According to DFT-r2SCAN, Mg2RuSn (space group #225) has a formation enthalpy of 0.08 eV atom⁻¹.

According to phonons at Γ and the response to a field (r2SCAN+rVV10), TlBSe3 (space group #9) has a total (electronic + ionic) dielectric constant passed to AMSET of 19.8 and an effective phonon energy for polar optical scattering of 9 meV.

At the DFT-r2SCAN level, Cu3Al3SiSe8 (space group #81) shows a phonon thermal conductivity κ_ph in the direction where it is highest, from the Boltzmann equation with r2SCAN at 300 K of 5.34 W m-1 K-1.

According to DFT-r2SCAN, the weberite-type Y3TaO7(011) surface (space group #20) has an ionisation energy of 6.43 eV.

At the DFT-HSE06 level, Zn4Se3S (space group #215) shows a BTE-calculated κ_latt in the direction of easiest heat flow at 300 K (DFT-HSE06) of 16.06 W m-1 K-1.

At the HSE06 with spin-orbit coupling where it matters, at 300 K level, NbO(AsO4) (space group #85) (carriers: holes) shows a density of states effective mass of holes calculated with the HSE06 hybrid functional of 8.41 m0.

At the r2SCAN+rVV10 level, the (100) surface of ZrRhCu2 (space group Pmmn) shows a specific surface energy of 2.23 J/m².

At the DFT-r2SCAN level, Fe7Ni2 (space group #164) shows a formation enthalpy of -0.04 eV atom⁻¹.